Computed values

formula, symmetry, method, remark, result
Ag3TeS3, P21/m, HSEsol, -, theoretical band gap 0.00 eV
Sc₆TaO₁₂, "R3̄, rhombohedral", GAM, doubtful: it includes the strain energy of another functional's geometry, formation energy -2.84 eV per atom